HSE06 gives orthorhombic Pt3Sb2(110) surface [Ibam] (11.1 Å thick layer) a work function Φ of 4.58 eV.